Simulation summary

S2Sc2Te [R-3m, rhombohedral]; r2SCAN; mass density 3.68 g/cc; decomposition energy ΔEd (compound minus competing phases) 105 meV per atom; cohesive energy Ec 5.09 eV atom⁻¹
CNTi3 [P3112, trigonal]; r2SCAN; magnetic moment 0.00 Bohr magnetons per atom